r²SCAN gives tetragonal B1 Ge2 O6 Tl1 (I41/a) a magnetic moment of 0.00 μB per atom.
r²SCAN predicts that trigonal Ge2 O6 Sn1 (P-31m) has a magnetic moment of 0.00 μB per atom.
HSE06 gives hexagonal Au1 K1 Te1 (P63/mmc) a magnetic moment of 0.00 μB per atom.
r²SCAN+rVV10 predicts that orthorhombic B1 Ce1 (Cmcm) has a magnetic moment of 0.00 μB per atom.
r²SCAN gives tetragonal Au1 B1 Ca1 Pt2 (P4mm) a magnetic moment of 0.00 μB per atom.
r²SCAN predicts that rhombohedral As1 Ga1 Mg1 S1 (R3m) has a magnetic moment of 0.00 μB per atom.
HSE06 gives orthorhombic N4 Sr1 Ta2 (Pnma) a magnetic moment of 0.00 μB per atom.
r²SCAN gives Nb2CAs MAX phase (P63/mmc) a magnetic moment of 0.00 μB per atom.
r²SCAN predicts that LiBe2AlGe4S8Cl8 (P1) has a magnetic moment of 0.00 μB per atom.
r²SCAN+U predicts that tetragonal Cs1 Cu1 O1 (I41/acd) has a magnetic moment of 0.00 μB per atom.
r²SCAN predicts that hexagonal Be1 Na6 O4 (P63mc) has a magnetic moment of 0.00 μB per atom.
GGA-PBEsol predicts that tetragonal Au5 Mg4 Ta2 W1 (P4/mmm) has a magnetic moment of 0.00 μB per atom.
r²SCAN predicts that hexagonal Mn2 Si1 (P63/mmc) has a magnetic moment of 2.01 μB per atom.
r²SCAN predicts that Ra2HfO4 (I4/mmm) has a magnetic moment of 0.00 μB per atom.
HSE06 gives Cd2OS (I-42d) a magnetic moment of 0.00 μB per atom.
r²SCAN gives tetragonal C3 O1 Sc1 Zr3 (P4/mmm) a magnetic moment of 0.00 μB per atom.
r²SCAN gives Sc2NH2 (P-3m1) a magnetic moment of 0.00 μB per atom.
HSE06+D3 gives orthorhombic Bi2 Te3 (Immm) a magnetic moment of 0.00 μB per atom.
r²SCAN gives monoclinic B8 C8 Li1 Mg3 (P2) a magnetic moment of 0.00 μB per atom.
GGA-PBEsol gives tetragonal O6 Sn2 Zr1 (P42/mnm) a magnetic moment of 0.00 μB per atom.
r²SCAN+U gives monoclinic F4 Mg1 Mn1 (P21/c) a magnetic moment of 0.00 μB per atom.
r²SCAN gives orthorhombic Li2 O3 Pt1 (Fddd) a magnetic moment of 0.00 μB per atom.
r²SCAN+rVV10 gives orthorhombic Br4 Rb2 Zn1 (Pnma) a magnetic moment of 0.00 μB per atom.
GGA-PBEsol predicts that monoclinic Lu5 N8 Ti1 Zr2 (C2/m) has a magnetic moment of 0.00 μB per atom.
r²SCAN gives cubic Al1 Zr7 (Fm-3m) a magnetic moment of 0.00 μB per atom.
r²SCAN gives rhombohedral Ga6 Zn1 (R-3) a magnetic moment of 0.00 μB per atom.
r²SCAN gives Zr5Al2B8 (P-3m1) (remark: the magnetic order is undecided) a magnetic moment of 0.04 μB per atom.
r²SCAN+rVV10 predicts that monoclinic Hf1 S11 Te1 Th1 Zr2 (Pm) has a magnetic moment of 0.00 μB per atom.
r²SCAN gives L21 Fe2HfSi a magnetic moment of 0.00 μB per atom.
r²SCAN gives ReTcB4 (Pmmn) a magnetic moment of 0.00 μB per atom.
r²SCAN+rVV10 predicts that rhombohedral GeSe has a magnetic moment of 0.00 μB per atom.
HSE06+D3 predicts that orthorhombic Nb1 Re1 S4 (Pmma) has a magnetic moment of 0.00 μB per atom.